With GGA-PBEsol, we obtain for Ru on Nb's site in Nb (Im-3m) (remark: this method makes the host too soft in shear; this method missed its lab check) a slope of the formation energy with tensile biaxial strain in the (110) plane of 29 meV/% and a slope of the formation energy with tensile strain under uniaxial stress along [100] of 18 meV/%.